Simulation summary

DFT (PBEsol) gives Pt5SnSb (space group No. 123) a volume of 17.3 Å³ per atom.
PET-OMat-S (machine-learned potential) predicts that Ag2CdGeTe3S (space group No. 8) (Cm ordered phase, 67% dissimilar pairs) has a volume of 30.5 Å³ per atom.
r2SCAN meta-GGA gives LiC2S2 (space group No. 12) a volume of 18.5 Å³ per atom.
DFT (PBEsol) predicts that Na2SiS3 (space group No. 36) has a volume of 23.7 Å³ per atom.
MS2 gives Al4C2SSe (space group I-4) a volume of 15.8 Å³ per atom.
DFT (PBEsol) gives ScTiPd6 (space group No. 123) a volume of 14.9 Å³ per atom.
MACE-MPA-0 (machine-learned potential) predicts that WMnFeGa (space group No. 93) (at 10 GPa) has a volume of 12.4 Å³ per atom.
Stillinger-Weber (force field) gives Cd2Hg4S3Se3 (space group No. 8) (ε_biax = -0.8% in the (100) plane) a volume of 26.3 Å³ per atom.
DFT (PBEsol) gives Nb2RhCo3 (space group No. 166) a volume of 13.0 Å³ per atom.
GFN1-xTB (tight binding) gives Sn3Ge2Si7 (space group No. 156) a volume of 24.7 Å³ per atom.
DFT (PBEsol) predicts that RhNi2Cu5 (space group No. 12) has a volume of 11.4 Å³ per atom.
DFT (PBEsol) gives SnHg4SeTe4 (space group Imm2) a volume of 35.1 Å³ per atom.